Experiment gives MgTe (P63mc) a density of 3.85 g/cm³ (wurtzite) and a = 4.53, c = 7.38 Å (wurtzite). Within DFT-r2SCAN, wurtzite MgTe (space group P63mc) is found to have a D_calc of 3.739 g/cm³, a nearest-neighbor distance averaged over all atoms of 2.797 angstrom, a unit-cell edge length a of 4.573 angstrom, a lattice constant c of 7.451 angstrom and a d_min(Mg–any atom) of 2.797 angstrom. NaAlSiSe4 (space group #82) was studied in HSE12, where its calculated VBM–CBM gap equals 4.1 eV. GeMoO4 (space group #109) was studied in DFT-PBEsol, where its volume equals 10 Å3/atom. MgIr2Ga (space group #123) (+1.5% biaxial strain in the (100) plane) was studied in DFT-r2SCAN, where its frequency of the lowest Γ-point optical mode (negative values denote imaginary frequencies) equals 88.17 cm-1. Experimentally, ZnTe (F-43m) has a band gap of 2.26 eV (298 K). Within DFT (LDA), ZnTe (space group #160) is found to have a calculated minimum direct energy gap of 1.279 eV. Hf2PdCu3 (space group #99) was studied in AM05, where its density of states N(E) averaged over approximately E_F ± 0.2 eV equals 0.439 states/eV per atom. Within DFT-HSE06, CrIr3 (space group Pm-3m) (remark: doubtful) is found to have a density of states N(E) averaged over approximately E_F ± 0.2 eV of 0.502 states/eV per atom, a spin polarization near the Fermi level of 38.28 % and a largest local magnetic moment (spin contribution) of 2.990 Bohr magnetons. Cd2HgS2Te (space group Imm2) was studied in HISS, where its frequency of the lowest Γ-point optical mode (negative values denote imaginary frequencies) equals 36.11 cm-1.